Calculated properties

Q: What does HSE06 ΔSCF on r2SCAN geometries give for a Zn atom (neighbours O at 1.92, 1.97, 1.99 and 2.02 Å; nearest metal Zn at 2.71 Å; 2.52 Å from the defect) at interstitial H (charge +1; as a hydroxyl; nearest metals Zn at 2.4 Å, Zn at 2.4 Å, Zn at 2.4 Å, Zn at 2.5 Å and Zn at 2.5 Å) in amorphous In-Zn oxide (In:Zn = 1:5) (remark: not checked against measurements; a learned potential made the glass; without the cell's charged background, about 0.2 eV higher per unit of positive charge)?
A: The ΔEB(Zn 2p) with respect to the pristine-film Zn average is 0.04 eV.

Q: What does HSE06 give for Er on Si's site in GeSi3 (P-4m2) (an ordered alloy, on the 2g site with 2 Si + 2 Ge neighbours at a mean 2.38 Å) (remark: a charge may not be stable; unreliable, as a larger cell changes the relaxation energy greatly; this method missed its lab check on levels)?
A: The reorganisation energy λ for electron capture by a centre of charge 0 is 0.64 eV and the avg. phonon energy (e⁻ capture at q = 0) is 13 meV.

Task: estimate the r²SCAN result for the (Zn_Si–V_Si) defect complex in diamond cubic Si (net spin 0 μB at charge 0 and 1 μB at charge -1) (remark: it has rearranged away from the named sites; the carrier changes its orbital on the way; such barriers missed their lab check, and real ones can be far lower).
Answer: Marcus electron-capture barrier, q = 0 0.73 eV

Q: What does ωB97M-V/SMD//B3LYP-D4 give for the cleavage of the Si–N bond of the silicon nitride cluster model SiF3-N(SiH3)2 by H3PO4 in aqueous solution (3 further explicit waters, etchant at 1 mol/L, associative path) (remark: this method missed its lab check)?
A: The relative Gibbs energy of the pre-reactive complex (25 °C, separated reactants as zero) is 27.4 kJ/mol, the Gibbs free energy of the first transition state (Si-O bond formation) relative to the separated reactants at 25 °C is 28.3 kJ/mol, the ΔG of the first intermediate (adduct) vs. separated reactants at 25 °C is 12.0 kJ/mol, the ΔG of TS2 vs. separated reactants (H transfer, 25 °C) is 44.0 kJ/mol, the Gibbs free energy of the second intermediate (adduct) relative to the separated reactants at 25 °C is 14.5 kJ/mol and the ΔG(TS3, Si–N cleavage) vs. separated reactants at 25 °C is 28.6 kJ/mol.

Q: What does RPBE + dilute-defect thermodynamics give for Al3Ni (Pnma) (0.2 at.% excess Ni) (remark: the same calculation in r2SCAN missed its lab check on diffusion in compounds; a lower path may exist)?
A: The effective diffusion activation energy along [100] at 300 °C, Ni vacancy mechanism, sum of formation and migration energies is 4.08 eV, the Q_eff ∥ a (300 °C, Al antisite-vacancy pair, formation + migration) is 6.62 eV and the Q_eff ∥ a (300 °C, Ni antisite-vacancy pair, formation + migration) is 1.88 eV.

Task: estimate the rev-vdW-DF2 result for an adlayer of cymene on Ru(0001) (1.59 nm² cell, cymene: p-cymene).
Answer: WF at 0.6 per nm² 4.25 eV, average QTAIM (Bader) charge per adsorbate at 0.6 nm⁻² -0.31 e, WF at 1.3 per nm² 3.63 eV, average QTAIM (Bader) charge per adsorbate at 1.3 nm⁻² -0.42 e, WF at 1.9 per nm² 3.29 eV and average QTAIM (Bader) charge per adsorbate at 1.9 nm⁻² -0.52 e

Q: What does r²SCAN give for the (Cl_S–H_i) defect complex in 2H-MoS2 (P63/mmc) (2H polytype, at the measured lattice, charge 0, Cs symmetry, local vibrational mode: the 3rd highest of 5, a bend or wag of H across its bonds to Mo and Cl)?
A: The harm. freq. is 647 cm-1 and the harmonic LVM frequency ω after D-for-H substitution at the defect is 497 cm-1.

Q: What does r2SCAN+rVV10 on rev-vdW-DF2 geometries give for an ordered monolayer of the phosphonic acid C12H27O3P (R-PO(OH)2 → RPO3H* + H*, R = dodecyl, H* on a surface anion) on HfO2(001) (monoclinic, clean surface) (3.79 molecules per nm², 1 per cell) (remark: this kind of calculation missed its lab check; such changes were mostly too negative; includes a rearrangement of the surface)?
A: The work function shift relative to the uncoated surface, from the vacuum potential step in the absence of band bending is -1.56 eV.

Q: What does HSE06 give for the point defect Fe_Si in low quartz (SiO2) (charge -2, spin 2, about C2 symmetry, nucleus: O with 2 Si at 1.60 to 1.61 Å, 3.54 Å from the atom with the most spin, mean of 2 alike)?
A: The isotropic hyperfine parameter a for ¹⁷O is -0.05 MHz, the oxygen-17 anisotropic hyperfine constant b, defined by A∥ = a + 2b is -0.24 MHz, the ¹⁷O quadrupole coupling constant is -5.72 MHz, the η_EFG is 0.11 and the local spin population from Voronoi analysis is 0.001 electrons.

Q: What does r2SCAN + SOC give for SrPdIn (Pnma) (r2SCAN structure, axes b < a < c)?
A: The specific Sharvin conductance, (001) plane is 0.265 ×10¹⁵ S/m², the specific Sharvin conductance, (100) plane is 0.306 ×10¹⁵ S/m², the specific Sharvin conductance, (010) plane is 0.503 ×10¹⁵ S/m², the specific Sharvin conductance, (110) plane is 0.486 ×10¹⁵ S/m², the specific Sharvin conductance, (101) plane is 0.299 ×10¹⁵ S/m² and the specific Sharvin conductance, (011) plane is 0.464 ×10¹⁵ S/m².

Task: estimate the HISS result for interstitial H in amorphous In-Ga-Zn oxide (In:Ga:Zn = 10:1:1) (Fermi level at the conduction band minimum, against ½H2) (remark: a learned potential made the glass; not checked against measurements).
Answer: SD over samples of the formation energy at the ground-state site, q = +1 0.14 eV and inter-sample SD of ΔEf at the energetically preferred site in the -1 charge state (only the hydride included in the -1 state) 0.24 eV

Task: estimate the r²SCAN result for O at an interstitial site in amorphous In-Ga-Zn oxide (In:Ga:Zn = 1:1:4 at. ratio) (charge -2, as an oxide ion, with O bonded to Zn at 1.97 Å, Zn at 2.00 Å, Zn at 2.05 Å, Zn at 2.11 Å) (remark: a learned potential made the glass).
Answer: highest harmonic LVM wavenumber of the defect in a rigid host 502 cm-1 and Bader charge q_Bader of that O -1.28 e

Task: estimate the ωB97M-V/SMD//B3LYP-D4 with 12 explicit outer waters result for the aqueous equilibrium [Co(C6H4O2)(H2O)4] + C6H4O2²⁻ ⇌ [Co(C6H4O2)2]²⁻ + 4 H2O (ligand, in any protonation state: catecholate) (remark: this method missed its lab check; the method's mean absolute error on like measurements is 1.8 log units).
Answer: log10 of the complex formation constant at 25 °C 3.4 and standard Gibbs free energy change for the reaction at 25 °C -19.7 kJ/mol

Q: What does r2SCAN-D4//PBE0-D3(BJ) give for the gas-phase reaction NiF → Ni + F (remark: a ground state's spin is unsure; the program warned about an electronic state)?
A: The ΔH_diss(298 K) of the bond is 425.9 kJ/mol.

Task: estimate the CCSD(T)//PBE0-D3(BJ) result for the gas-phase reaction SbH2(NiPr2) → SbH + HNiPr2 (remark: not checked against measurements; the products need a change of spin).
Answer: one-step activation enthalpy at 298 K 155.1 kJ/mol

Task: estimate the binary-encounter-Bethe (BEB) theory on Hartree-Fock orbitals with an ωB97M-V threshold result for gaseous ClO3F (name: fluorotrioxochlorine) (remark: not checked against measurements).
Answer: Maxwell-averaged electron ionisation rate coefficient ⟨σv⟩ at Te = 2 eV 1.5e-17 m³/s, Maxwell-averaged electron ionisation rate coefficient ⟨σv⟩ at Te = 3 eV 2.4e-16 m³/s, Maxwell-averaged electron ionisation rate coefficient ⟨σv⟩ at Te = 5 eV 2.8e-15 m³/s and Maxwell-averaged electron ionisation rate coefficient ⟨σv⟩ at Te = 10 eV 2.4e-14 m³/s

Task: estimate the rev-vdW-DF2//r2SCAN+rVV10 result for the reaction Ga* + 3 F* + C2H6(g) → Ga vacancy + GaF2(C2H5)(g) + HF(g) at a top Ga atom (originally bonded to 5 F) on 5-fold site on the GaF3(01-12) surface (2.01 nm² cell) (remark: r2SCAN+rVV10 missed its lab check on which materials etch).
Answer: net reaction energy per atom removed 4.23 eV

Task: estimate the r2SCAN+rVV10//rev-vdW-DF2 result for C2H5(ads) → C2H4(ads) + H(ads) on Si-terminated CoSi2(111) (remark: the same calculation in rev-vdW-DF2 missed its lab check; the barrier may be too low, as DFT didn't follow the whole path).
Answer: activation energy (Ea) relative to the adsorbed reactant state 1.19 eV

Q: What does rev-vdW-DF2 give for Ta(CH3C(CH2)(CH3)N)(N(CH3)2)3 adsorbed on N-terminated ε-TaN(10-11) (remark: this method missed its lab check)?
A: The E_f (vs. Ta(s), CH4(g), NH3(g), H2(g)) is 3.96 eV.

Q: What does optB88-vdW//r2SCAN+rVV10 give for the reaction Mo(MeCp)(CO)2(NO) → O* + C8H7MoNO2* (Mo(MeCp)(CO)2(NO) = dicarbonyl(methylcyclopentadienyl)(nitrosyl)molybdenum) on pristine C54-TiSi2(001) (1.57 nm² cell) (remark: r2SCAN+rVV10 missed its lab check on barriers; other bonds change too; the adsorbed molecule has a nearly broken bond; the slab has a lower form)?
A: The activation barrier from the adsorbed state is 0.09 eV.

Task: estimate the TASK result for an O vacancy with 2 N in place of 2 O beside it near the interface of amorphous Al2O3 on bixbyite In2O3(001) (0.0 Å into the bixbyite In2O3 from interface 1) (remark: one site in one model; the defect moves or rebonds away from this site; includes a wider rearrangement of the stack; the same calculation in HSE06 missed its lab check).
Answer: E(+3/0) − EV in bixbyite In2O3 1.97 eV

Task: estimate the PBEsol at r2SCAN's lattice result for the point defect C_i in beta-Si3N4 (charge -2, C1 symmetry, atom: the defect's C, with 1 N and 3 Si as neighbours).
Answer: highest local vibrational mode (LVM) frequency with only this atom allowed to move 913 cm-1

Task: estimate the rev-vdW-DF2 result for Al(CH3)Cp adsorbed on Al-terminated γ-TiAl(110).
Answer: net QTAIM charge on the adsorbate -0.62 e, ΔΦ upon adsorption (1 adsorbate per 1.37 nm²) -0.38 eV and upper end of the adsorbate's harmonic vibrational spectrum 3138 cm-1

Q: What does RPBE//rev-vdW-DF2 give for Ti(CH3C(CH2)CH3)Br3* → TiBr3* + CH3C(CH2)CH3* on the Al-terminated Al3Ti(110) surface?
A: The activation energy (Ea) relative to the adsorbed reactant state is 0.39 eV.